Simulation summary

| formula | method | remark | result |
|---|---|---|---|
| the reaction SiClF2* → SiF2* + Cl* on Co/Si-terminated CoSi2(110) | RPBE//rev-vdW-DF2 | the saddle has no imaginary mode on a rigid slab | E_TS − E_IS, with the adsorbed reactant as initial state 0.23 eV |
| the reaction CHCHC* → CCHC* + H* on Al-terminated Al3Ti(110) | optB88-vdW//rev-vdW-DF2 | the same calculation in rev-vdW-DF2 missed its lab check | E_TS − E_IS, with the adsorbed reactant as initial state 1.07 eV |
| the reaction Ti(NH2)I2* → TiI2* + NH2* on N/Ti-terminated TiN(100) | optB88-vdW//rev-vdW-DF2 | the same calculation in rev-vdW-DF2 missed its lab check | E_TS − E_IS, with the adsorbed reactant as initial state 1.37 eV |
| the reaction C2H4* → CH2CH* + H* on Al-terminated RuAl(100) | r2SCAN+rVV10//rev-vdW-DF2 | the same calculation in rev-vdW-DF2 missed its lab check | E_TS − E_IS, with the adsorbed reactant as initial state 1.04 eV; E_TS − E(gas-phase reactant) 0.23 eV |
| decomposition of surface-bound SiBr₂(CH₃)₂ to surface-bound SiBr(CH₃)₂ and bromine adatom on Mo(110) | RPBE//rev-vdW-DF2 | the barrier may be too low, as DFT didn't follow the whole path; the reactant is unbound in this method, so this means little | E_TS − E_IS, with the adsorbed reactant as initial state 0.30 eV |
| the reaction AlF2I* → AlFI* + F* on Al/Co-terminated CoAl(110) | r2SCAN+rVV10//rev-vdW-DF2 | the same calculation in rev-vdW-DF2 missed its lab check; a pose with a barely broken bond is lower; the slab's lower magnetic state isn't used | E_TS − E_IS, with the adsorbed reactant as initial state 0.52 eV |
| surface reaction cyclo[C(CCH)CCHCHCH](ads) → cyclo[C(CC)CCHCHCH](ads) + H(ads) on NiAl(110) with mixed Al/Ni termination | RPBE//rev-vdW-DF2 | - | E_TS − E_IS, with the adsorbed reactant as initial state 1.11 eV |
| the reaction Al(CH3CH(CH2)CH3)2(Cp)* → Al(CH3CH(CH2)CH3)2* + (Cp)* on Al-terminated Al3Ta(110) | r2SCAN+rVV10//rev-vdW-DF2 | the same calculation in rev-vdW-DF2 missed its lab check; the barrier may be too low, as DFT didn't follow the whole path | E_TS − E_IS, with the adsorbed reactant as initial state 0.15 eV; E_TS − E(gas-phase reactant) -0.99 eV |